First-principles data

Formula, System, Theory, Remark, Result
"acetone adsorbed on bare θ-TaN(0001), ending in Ta", "coverage 1.12 per nm², intact", r²SCAN+rVV10, "the surface is metastable, as it has a lower form", shortest bond from adsorbate C to surface Ta 2.23 Å; shortest bond from adsorbate O to surface Ta 2.12 Å; largest change in C-O bond length on adsorption 0.346 Å; largest change in C-H bond length on adsorption 0.012 Å
SiMe3(NHSiMe3) adsorbed on bare Ta(110), "coverage 0.81 per nm², intact", r²SCAN+rVV10, -, shortest bond from adsorbate C to surface Ta 2.77 Å; shortest bond from adsorbate N to surface Ta 2.39 Å; shortest bond from adsorbate H to surface Ta 2.27 Å; largest change in Si-N bond length on adsorption 0.090 Å; largest change in N-H bond length on adsorption 0.021 Å; largest change in C-H bond length on adsorption 0.020 Å